{"formula": "the reaction Mo((CH3)3CN)2(N(CH3)2)2* → Mo(CH3C(CH2)(CH3)N)((CH3)3CN)(N(CH3)2)2* + H* on Si-terminated Mo5Si3(110)", "xc": "harmonic transition-state theory on optB88-vdW//rev-vdW-DF2", "remark": "the same calculation in rev-vdW-DF2 missed its lab check on barriers; the barrier may be too low, as DFT didn't follow the whole path", "log10 of the forward rate constant in s⁻¹ (200 °C)": 1.3, "log10 of the forward rate constant in s⁻¹ (300 °C)": 3.2, "log10 of the forward rate constant in s⁻¹ (400 °C)": 4.6, "log10 of the backward rate constant in s⁻¹ (300 °C, per site at unit coverages)": 3.2, "log10 of the reaction probability per collision from the gas (300 °C)": 0.0}
{"formula": "H-saturated Si(100)-2×1 (two H per dimer, one on each Si)", "case": "reaction Si-H* + InCl3 → Si-InCl2* + HCl (ligand exchange on a hydrogen-ended surface), 1.18 nm² cell", "xc": "RPBE//r2SCAN+rVV10", "remark": "not checked against measurements; a higher saddle may lie on the way; other bonds change too", "activation barrier (from the adsorbed state) [eV]": 1.12, "transition-state energy (relative to the separated reactants) [eV]": 1.36, "reverse barrier (from the adsorbed products) [eV]": 0.94, "overall barrier (largest rise from any state to a later one, desorption included) [eV]": 1.36}
{"formula": "lone Nb adatom at a square-microfaceted A step on Ni(111)", "xc": "transition-state theory on RPBE", "remark": "the same calculation in r2SCAN+rVV10 missed its lab check on barriers; the adatom is metastable, as it's lower once it enters or rearranges the surface; the prefactor is assumed, and may be tenfold off; only a scale, as the barrier is under 3 kT", "rate per path of descending the step by exchange (25 °C) [s⁻¹]": 2.4e+12, "rate per path of descending the step by exchange (100 °C) [s⁻¹]": 2.5e+12, "rate per path of descending the step by exchange (250 °C) [s⁻¹]": 2.6e+12, "rate per path of descending the step by exchange (400 °C) [s⁻¹]": 2.7e+12}
{"formula": "α-cristobalite SiO2(101) with 4.9 single silanols per nm²", "case": "band of the Si-O stretch of OH bonded to Si (mixed with the motion of the slab's own bonds; the lower in wavenumber of 2 such; one mode per cell) at the reacting site before the step O-HfCl3* + N2H4 → O-HfCl2(NHNH2)* + HCl (earlier: HfCl4 binds at O-H and loses Cl as HCl), 1.6 nm² cell", "xc": "r2SCAN+rVV10", "remark": "such values missed their lab check in r2SCAN+rVV10", "harmonic wavenumber [cm-1]": 930, "harmonic wavenumber with D in place of H [cm-1]": 908}
{"formula": "Sb_n cluster (n = 4) on a 4H-SiC(0001) slab with all top Si atoms singly H-terminated", "case": "unreacted with the surface", "xc": "r2SCAN+rVV10", "remark": "this method missed its lab check", "energy of the heaped or upright form less the flat-lying form [eV]": -1.71}
{"formula": "elementary step Ru(acac)2(CO)₂* → Ru(CH₃C(O)CHC(CH₂)O)(acac)(CO)₂* + H* on Ru(0001) with 12.6 Si nm⁻² preadsorbed", "case": "1.59 nm² cell, acac: acetylacetonate", "xc": "harmonic transition-state theory on rev-vdW-DF2", "remark": "this method missed its lab check on clean surfaces' barriers; the surface itself rearranges; an adsorbed state may be short-lived; the layer has a lower arrangement that the search missed; the search may have missed a lower arrangement of the layer; DFT didn't follow the whole path; may be too fast, as any rise to the separated fragments isn't counted", "log10 of the forward rate constant in s⁻¹ (200 °C)": 3.6, "log10 of the forward rate constant in s⁻¹ (300 °C)": 4.9, "log10 of the forward rate constant in s⁻¹ (400 °C)": 5.7}
{"formula": "beta-Si₃N₄ (0001) (clean surface)", "case": "N atom (bonded to C and W) of intact adsorbed W(NtBu)2(NMe2)2, coverage 0.67 per nm²", "xc": "HSE06 ΔSCF on r2SCAN+rVV10 geometries", "remark": "its lab check passed, but had no case like this; the surface is metastable, as it has a lower form; partly dissociated, with a bond stretched by over 18%; less sure, as electrons probably drifted into a level that the hole pulls down", "core-level N 1s binding energy (from the vacuum level of the adsorbate-free surface, calibrated to one measured line) [eV]": 403.42, "core-level N 1s binding-energy shift (relative to the substrate's own line) [eV]": 0.77}
{"formula": "amorphous phase of In-Ga-Zn-O with 5:1:6 cation stoichiometry", "case": "O atom (neighbours Zn at 1.90 Å (which has 3 O), Zn at 1.91 Å (3 O), Zn at 1.98 Å (5 O), In at 2.23 Å (5 O); 3.08 Å from the defect) at an O vacancy (charge +2; the missing O was bonded to 4 Zn; nearest metals Zn at 2.5 Å, Zn at 2.6 Å, Zn at 2.6 Å, Zn at 2.9 Å and Zn at 3.0 Å)", "xc": "HSE06 on r2SCAN geometries", "remark": "such values missed their lab check; a learned potential made the glass; the sign means little, as η is near 1", "quadrupole coupling C_Q of ¹⁷O [MHz]": 1.73, "field-gradient asymmetry η": 0.91}
{"formula": "aqueous-phase Ge–O bond scission by HF + H₃O⁺ in the GeO₂ model cluster Ge(OGeH₃)₂(OH)-OGeH₃", "case": "3 further explicit waters, etchant at 1 mol/L, its parts already together, associative path", "xc": "ωB97M-V/SMD//B3LYP-D4", "remark": "this method missed its lab check", "Gibbs energy barrier at 25 °C (largest rise from the reactants or any minimum reached first) [kJ/mol]": 29.9, "log10 of the Eyring rate per bond in s⁻¹ (25 °C, 1 mol/L of preassociated etchant)": 7.5}
{"formula": "tetragonal P42/nmc ZrO₂ with Al substituting 12.5% of the cation sites and charge-compensating vacancies on 3.12% of the O sites", "case": "clamped to the polar phase's (111) plane at 0% biaxial strain, in its own lowest orientation, one quasi-random Zr28Al4O62 cell", "xc": "r2SCAN+rVV10", "remark": "not checked against measurements; the tetragonal cell is distorted, and is tetragonal only on average", "shortest edge of the pseudocubic cell [Å]": 5.047, "middle edge of the pseudocubic cell [Å]": 5.084, "longest edge of the pseudocubic cell [Å]": 5.184}
{"formula": "gaseous SnCl", "case": "name: tin monochloride", "xc": "binary-encounter-Bethe (BEB) theory on G0W0 levels//ωB97X-D3(BJ)", "remark": "not checked against measurements", "total electron-impact ionization cross section at 50 eV [Å²]": 8.59, "total electron-impact ionization cross section at 70 eV [Å²]": 8.38, "total electron-impact ionization cross section at 100 eV [Å²]": 7.61, "total electron-impact ionization cross section at 200 eV [Å²]": 5.49, "total electron-impact ionization cross section at 500 eV [Å²]": 2.99, "total electron-impact ionization cross section at 1000 eV [Å²]": 1.76}
{"formula": "β-ZrF₄(100) with one additional formula unit of ZrF₄", "case": "reaction Zr* + 4 F* + 3 iPrOH(g) → ZrF(OiPr)3(g) + 3 HF(g) at the added Zr atom (originally bonded to 6 F), 1.54 nm² cell", "xc": "RPBE//r2SCAN+rVV10", "remark": "r2SCAN+rVV10 missed its lab check on which materials etch", "overall reaction energy per atom removed [eV]": 1.36}
{"formula": "barium and niobium co-doped ZrO₂, antipolar orthorhombic phase (Pbca), at 3.12% and 6.25% of cation sites, respectively", "case": "stress-free, one quasi-random Zr29Nb2BaO64 cell", "xc": "r2SCAN+rVV10", "effective coordination number of Nb": 6.5, "mean bond length of Nb [Å]": 2.048, "effective coordination number of Zr": 6.8, "mean bond length of Zr [Å]": 2.150, "effective coordination number of Ba": 7.0, "mean bond length of Ba [Å]": 2.504}
{"formula": "reaction Ir(acac)(CO)2* → Ir(acac)(CO)* + CO* on Ir(211) precovered with 7.7 CO per nm²", "case": "1.82 nm² cell, acac: acetylacetonate", "xc": "harmonic transition-state theory on optB88-vdW//rev-vdW-DF2", "remark": "the same calculation in rev-vdW-DF2 missed its lab check on clean surfaces' barriers; may be too fast, as any rise to the separated fragments isn't counted", "log10 of the reaction probability per collision from the gas (300 °C, if the layer doesn't block it)": 0.0}
{"formula": "clean InP(110)", "case": "reaction Si2H6(g) → SiH3* + SiH3* (dissociative adsorption; SiH3 goes to the In atom and SiH3 to the P atom) at two top atoms that face each other across a trough (bare In and bare P), 1.47 nm² cell", "xc": "HSE06-D3(BJ)//r2SCAN+rVV10", "remark": "its k-points omit Γ, so the gap may be too wide", "theoretical gap of the thin slab with its surface states (before the step) [eV]": 2.37, "highest occupied level of the slab (before the step, relative to vacuum) [eV]": -5.83, "lowest unoccupied level of the slab (before the step, relative to vacuum) [eV]": -3.46, "theoretical gap of the thin slab with its surface states (at the transition state) [eV]": 2.32, "theoretical gap of the thin slab with its surface states (with the products adsorbed) [eV]": 2.27}
{"formula": "SnF₄ in its bulk form", "sg": "I4/mmm", "case": "etch reaction SnF4(s) + CO(g) → SnF4(CO)(g)", "xc": "rev-vdW-DF2//r2SCAN+rVV10", "remark": "only r2SCAN+rVV10 has a lab check's verdict", "overall reaction energy per atom removed [eV]": 1.21}